DFT results

CoCr2N3 (P3m1, #156)
functional: DFT (r2SCAN)
formation energy: -0.39 eV per atom

KGeClF2 (P2_1/m, #11)
functional: DFT (r2SCAN)
formation energy: -2.25 eV per atom

carrollite (CuCo2S4)
functional: DFT (r2SCAN)
formation energy: -0.52 eV per atom

La4YAcIn2 (I4/mmm, #139)
functional: DFT (PBEsol)
formation energy: -0.29 eV per atom